Simulation summary

[LDA] alpha-WB [I41/amd]: length of lattice vector a = 3.101 angstrom, c = 16.78 angstrom, density = 16.03 g/cm³, average nearest-neighbour interatomic distance = 2.083 angstrom, smallest interatomic separation = 1.868 angstrom; vs experiment: a = 3.116, c = 16.91 Å, density 16 g/cm³ (tetragonal, X-ray density)